r²SCAN+rVV10 run on CsPS₂Se [Immm, orthorhombic], 300 K finished: κ_L = 0.73 W m⁻¹ K⁻¹, isotopically pure lattice thermal conductivity = 0.74 W m⁻¹ K⁻¹, κ_lat (grain size 100 nm) = 0.63 W m⁻¹ K⁻¹, thermal diffusivity of the lattice = 0.60 mm²/s, C_V = 1.22 MJ/(m³ K), heat-capacity-weighted phonon–phonon linewidth in per cent of frequency = 4.5
HSE06 with spin–orbit coupling run on InGa₃N₄ (indium gallium nitride) [P3m1, trigonal], mobile holes (h⁺) finished: thermopower at 900 K for a doping level of 1e+18 cm⁻³ = 720 μV/K, thermopower at 900 K for a doping level of 1e+19 cm⁻³ = 522 μV/K, thermopower at 900 K for a doping level of 1e+20 cm⁻³ = 323 μV/K, thermopower at 900 K for a doping level of 1e+21 cm⁻³ = 128 μV/K
r2SCAN meta-GGA run on BiO₆SbSr [P3̄1c, trigonal] finished: F_vib(50 K) = 64 meV/atom, F_vib(100 K) = 62 meV/atom, F_vib(200 K) = 51 meV/atom, F_vib(298 K) = 33 meV/atom, F_vib(600 K) = -60 meV/atom, F_vib(1000 K) = -238 meV/atom
r²SCAN+rVV10 run on BrOYb [P4/nmm, tetragonal] (remark: may be too low, without LO-TO splitting) finished: highest phonon frequency ω_max = 615 cm-1
r2SCAN meta-GGA run on RbScO₂ (rubidium scandium oxide) [P6₃/mmc, hexagonal], 300 K finished: lattice thermal conductivity along the a axis = 9.9 W m⁻¹ K⁻¹, phonon thermal conductivity along b = 9.9 W m⁻¹ K⁻¹, lattice thermal conductivity along [001] = 7.0 W m⁻¹ K⁻¹
r²SCAN+rVV10 run on SSeZr [P2₁/m, monoclinic], 300 K finished: median heat-carrier speed in the most thermally conductive direction = 2.5 km/s, τ_median of heat carriers along the axis of largest κ = 17 ps
r²SCAN+U+rVV10 and HSE06 run on VWSe2S2 [P-6m2] finished: maximum polar-mode LO frequency ω_LO = 428 cm-1
r²SCAN and r²SCAN+rVV10 run on SrCaZnAs₂ (strontium calcium zinc arsenide) [Cmc2₁, orthorhombic] (remark: signs depend on the cell's orientation) finished: r23 (ionic) = -0.33 pm/V, r13 (ionic) = -0.56 pm/V, r33 (ionic) = 1.15 pm/V, r42 (ionic) = 0.17 pm/V, r51 (ionic) = -0.04 pm/V
r2SCAN meta-GGA run on ZnS (zinc sulfide) [P3m1, trigonal] finished: C11 = 129 GPa, C12 = 59.8 GPa, C13 = 45.2 GPa, C33 = 149 GPa, C44 = 30.2 GPa, C14 = 0.0 GPa
r²SCAN+rVV10 run on Ba₂CaGa₂As₄ (barium calcium gallium arsenide) [C2/m, monoclinic] finished: volume per atom = 27 Å³ per atom
r²SCAN with spin–orbit coupling run on AgCdGaTe₃ (silver cadmium gallium telluride) [Cm, monoclinic] (remark: The undoped crystal's own electrons and holes change the coefficient by 10 μV/K or more up to 10¹⁹ per cm³ at 600 K and up to 10¹⁹ at 900 K, and the second set's often at heavier doping and lower temperature too. Those values, of which some even have their sign reversed, hang on the gap, and on giving electrons and holes the same relaxation time. r2SCAN usually makes a gap too narrow. HSE06 gives these bands a gap of 0.61 eV) finished: undoped Seebeck coefficient at 300 K in the density-of-states scattering model = -388 μV/K, undoped Seebeck coefficient at 600 K in the density-of-states scattering model = -196 μV/K, undoped Seebeck coefficient at 900 K in the density-of-states scattering model = -134 μV/K
HSE06 with spin–orbit coupling run on ZrTe₅ (zirconium telluride) [Cmcm, orthorhombic], mobile holes (h⁺) finished: maximum power factor per unit relaxation time (PF/τ) at 300 K = 14 ×10¹⁰ W/(m K² s), maximum power factor per unit relaxation time (PF/τ) at 600 K = 38 ×10¹⁰ W/(m K² s), maximum power factor per unit relaxation time (PF/τ) at 900 K = 56 ×10¹⁰ W/(m K² s)